{"formula": "TiTaC₂", "sg": "R3̄m, #166", "case": "(112̄0) slab, t_film = 9.3 Å", "xc": "DFT (PBEsol)", "mean density of states in a window of roughly ±0.2 eV centred on E_F [states/eV per atom]": 0.378}